Computed values

HSE run on an O vacancy near the interface of HfO2/SiO2 on Si(001), 2.1 Å into the amorphous SiO2 from interface 2, the first interface of SiO2 with HfO2, at a site bonded to 2 Si (remark: one site in one model) finished: M_tot (spin) for charge state +2 = 0.00 Bohr magnetons, nearest Si–Si spacing across the vacancy for q = +2 = 4.65 Å
HSE run on O vacancy near where SiO2 meets the (11-20) face of 4H-SiC, layer: amorphous SiO2, distance from interface 1: 4.9 Å, bonded atoms: 2 Si (remark: one site in one model) finished: M_tot (spin) for charge state 0 = 0.00 Bohr magnetons, nearest Si–Si spacing across the vacancy for q = 0 = 2.46 Å
HSE run on vacant O site with NH introduced, near the interface of amorphous SiO2 on amorphous InGaZnO4, z = 1.3 Å into amorphous InGaZnO4, with z = 0 at interface 1 (remark: one site in one model; the passivant doesn't stay bonded at the defect) finished: M_tot (spin) for charge state +4 = 2 Bohr magnetons, maximum on-site spin moment from Hirshfeld partitioning, on N, charge state +4 = 1.11 Bohr magnetons
HSE run on Si vacancy with added 2 H near the interface of Si3N4 on Si(001), in the silicon, 3.8 Å away from interface 1 (remark: one site in one model) finished: M_tot (spin) for charge state +2 = 0.00 Bohr magnetons
HSE run on an O vacancy with added N near the interface of amorphous HfO2 on amorphous In3GaZn2O8, 0.0 Å into the amorphous HfO2 from interface 2 (remark: one site in one model) finished: M_tot (spin) for charge state +4 = 1 Bohr magnetons, shortest bond distance from the N atom, to a neighbouring O, charge state +4 = 1.314 Å, intrinsic atomic orbital (IAO) partial charge of N in charge state +4 = 0.07 e, maximum on-site spin moment from Hirshfeld partitioning, on N, charge state +4 = 0.44 Bohr magnetons
HSE run on free-standing monolayer 2H-WSe2 with F replacing Se next to a vacancy of Se in the opposite Se plane (remark: such sites, shapes and spins missed their lab check) finished: net spin polarization N_↑ − N_↓ in the -1 charge state = 0.0 Bohr magnetons, dNN(F–W), q = -1 = 2.16 Å, Bader (QTAIM) charge of the F atom, q = -1 = -0.74 e
HSE run on an O vacancy near the interface of amorphous Al2O3 on amorphous InGaZnO4, 1.5 Å into the amorphous InGaZnO4 from interface 1, at a site bonded to 1 Ga + 2 In (remark: one site in one model; the carrier is trapped on other atoms nearby) finished: M_tot (spin) for charge state +1 = 1 Bohr magnetons, min. Ga-In distance across vacancy (charge state +1) = 3.98 Å, maximum on-site spin moment from Hirshfeld partitioning, on In, charge state +1 = 0.40 Bohr magnetons
HSE run on S-substitutional P in freestanding ML 2H-WS2 (remark: such sites, shapes and spins missed their lab check) finished: net spin polarization N_↑ − N_↓ in the -1 charge state = 0.0 Bohr magnetons, dNN(P–W), q = -1 = 2.44 Å, Bader (QTAIM) charge of the P atom, q = -1 = -0.55 e
HSE run on an O vacancy near the interface of amorphous HfO2 on amorphous InGa3Zn2O8, 0.1 Å into the amorphous HfO2 from interface 2, at a site bonded to 2 Hf + 1 In + 1 Zn (remark: one site in one model; the defect moves or rebonds away from this site) finished: M_tot (spin) for charge state +2 = 0.00 Bohr magnetons, min. Zn-In distance across vacancy (charge state +2) = 2.86 Å
HSE run on O vacancy near the interface of the (001) face of monoclinic HfO2 on amorphous SiO2, layer: amorphous SiO2, distance from interface 2: 6.2 Å, bonded atoms: 2 Si (remark: one site in one model) finished: M_tot (spin) for charge state +1 = 1 Bohr magnetons, nearest Si–Si spacing across the vacancy for q = +1 = 4.81 Å, maximum on-site spin moment from Hirshfeld partitioning, on Si, charge state +1 = 0.68 Bohr magnetons
HSE run on N vacancy with added H near the interface of pseudomorphic Al0.25Ga0.75N on GaN(0001), d = 1.6 Å into GaN, interface 1: Ga-polar GaN(0001)/Al0.25Ga0.75N (remark: one site in one model) finished: M_tot (spin) for charge state 0 = 0.00 Bohr magnetons, shortest bond distance from the H atom, to a neighbouring Ga, charge state 0 = 1.673 Å, intrinsic atomic orbital (IAO) partial charge of H in charge state 0 = -0.18 e
HSE run on O-vacancy defect near the interface of an amorphous HfO2 film on amorphous In2O3, layer: amorphous In2O3, distance from interface 2: 4.2 Å, bonded atoms: 4 In (remark: one site in one model) finished: M_tot (spin) for charge state 0 = 0.00 Bohr magnetons, nearest In–In spacing across the vacancy for q = 0 = 2.85 Å
HSE run on freestanding 2H-MoS2 (monolayer, 2% biaxial compressive strain) with one S interstitial inside the sheet (remark: the same atoms are lower as another defect; such sites, shapes and spins missed their lab check) finished: net spin polarization N_↑ − N_↓ in the +2 charge state = 0.0 Bohr magnetons, net spin polarization N_↑ − N_↓ in the +1 charge state = 1 Bohr magnetons, net spin polarization N_↑ − N_↓ in the 0 charge state = 0.0 Bohr magnetons, net spin polarization N_↑ − N_↓ in the -1 charge state = 3 Bohr magnetons
HSE run on •N≡Ga3 center near the interface of Al2O3 on GaN(0001), d = 1.3 Å into GaN, interface 2: N-polar GaN(000-1)/Al2O3 (remark: one site in one model) finished: M_tot (spin) for charge state 0 = 1 Bohr magnetons, shortest bond distance from the N atom, to a neighbouring Ga, charge state 0 = 1.931 Å, intrinsic atomic orbital (IAO) partial charge of N in charge state 0 = -0.57 e, maximum on-site spin moment from Hirshfeld partitioning, on N, charge state 0 = 0.76 Bohr magnetons
HSE run on V_N near the SiO2/Si3N4 interface, layer: amorphous Si3N4, distance from interface 1: 4.6 Å, bonded atoms: 3 Si (remark: one site in one model) finished: M_tot (spin) for charge state +1 = 0.00 Bohr magnetons, nearest Si–Si spacing across the vacancy for q = +1 = 2.42 Å
HSE run on missing silicon atom near the interface of pseudomorphic Si0.5Ge0.5 on Si(001), distance into Si0.5Ge0.5 from interface 1: 7.7 Å, first coordination shell of 2 Ge and 2 Si (remark: one site in one model) finished: M_tot (spin) for charge state 0 = 0.00 Bohr magnetons, min. Si-Ge distance across vacancy (charge state 0) = 2.83 Å